Simulation summary

## PtPdSi2 (010) surface (P2_1/m), 7.1-Å-thick slab
r2SCAN results
density of states N(E) averaged over approximately EF ± 0.2 eV: 0.343 states/eV per atom

## Mg2CdZnO4 (Pmm2), neutral vacancy on the Zn sublattice, 32 atoms per supercell
r²SCAN+D3(BJ)-ATM results
remark: doubtful: the moment doesn't fit the electron count, so bands are partly filled on this k-mesh
net spin magnetic moment per cell: 1.847 Bohr magnetons
largest on-site spin moment: 0.202 Bohr magnetons

## HfTiZr2Si4O16 (C2), neutral vacancy on the Si sublattice (site 1 of 3), 24-atom host supercell, chemical potentials taken from the elemental phases
r²SCAN+D3(BJ)-ATM results
E_form: 13.8 eV

## LaScTa2O8 (Cm)
revPBE results
remark: doubtful: it includes the strain energy of another functional's geometry
formation energy per atom: -3.0 eV/atom

## MnPdTe2 (P-3m1)
PW91 results
density of states N(E) averaged over approximately EF ± 0.2 eV: 0.470 states/eV per atom
spin polarisation in the vicinity of the Fermi level: 25.72 %
largest on-site spin moment: 3.808 Bohr magnetons

## AgCoAl (100) surface (I4mm), 7.2-Å-thick slab
r2SCAN results
surface formation energy: 2.0 J m-2

## BaIr2P2 (101) surface (I4/mmm), 11.3-Å-thick slab
PBE results
vacuum work function: 4.0 eV

## HfZr7N8 (C2/m), substitutional Pb on the Zr site (site 2 of 4), site fraction 1/14
r2SCAN results
ΔE_sub: 6.9 eV

## Si2CGe (Pm), neutral vacancy on the C sublattice (site 2 of 3), 24 atoms per supercell
LDA results
density of states N(E) averaged over approximately EF ± 0.4 eV: 0.195 states/eV per atom

## rutile-type ruthenium dioxide, neutral F interstitial, in the oxygen-rich limit, using a cell of 24 atoms
SevenNet-0 (machine-learned potential) results
E_form: 0.2 eV

## Mg2InAl3O8 (R-3m), neutral In-on-Al antisite, 28 atoms per supercell
PBEsol results
average outward movement of the atoms coordinating the defect site: 0.167 Å
maximum change in position of a host atom: 0.197 Å

## CeNi2GaP (Fmm2)
r²SCAN+rVV10+SOC results
density of states N(E) averaged over approximately EF ± 0.4 eV: 1.332 states/eV per atom

## ZrPtS2Se2, sheet
r2SCAN results
remark: doubtful
electron affinity (EA): 5.3 eV

## zinc metastannate (R32), substitutional Al on the Sn site, site fraction 1/8
PBEsol results
remark: doubtful: it includes the strain energy of another functional's geometry
ΔE_sub: -2.0 eV

## Ni3Fe (I4/mmm), (100) surface, 7.1 Å film
PBEsol results
vacuum work function: 4.5 eV

## potassium hexafluoroplatinate(IV) (P-3m1), substitutional O on the F site, 8.33% O substitution
PBE results
net spin magnetic moment per cell: 1 Bohr magnetons
largest on-site spin moment: 0.692 Bohr magnetons

## AlIn3Ga2N6 (P1)
PBE0@PBE results
calculated energy band gap: 2.4 eV

## Cs2PbGeI6 (P4/m)
TPSS results
average electron effective mass: 0.19 m₀

## SnSi3O8 (C2), neutral vacancy on the O sublattice (site 2 of 4), 24-atom host supercell, chemical potentials taken from the elemental phases
SevenNet-l3i5 (machine-learned potential) results
E_form: 5.0 eV

## Cs2NiO2 (I4/mmm), neutral vacancy on the Cs sublattice, 25 atoms per supercell
PBEsol results
remark: doubtful
net spin magnetic moment per cell: 9 Bohr magnetons

## Ti2CSi (Pmn2_1)
PBE results
formation energy per atom: -0.5 eV/atom

## Pt3Se4Te2 (010) surface (C2/m), 3.9-Å-thick slab
PBEsol results
E_vac − E_VBM: 5.1 eV

## NiCu5 (100) surface (C2/m), 6.1-Å-thick slab
PBE results
density of states N(E) averaged over approximately EF ± 0.2 eV: 0.483 states/eV per atom

## InAlPSb (P3m1), neutral P-on-Al antisite, 36-atom cell
r²SCAN0 results
net spin magnetic moment per cell: 0.000 Bohr magnetons
largest on-site spin moment: 0.001 Bohr magnetons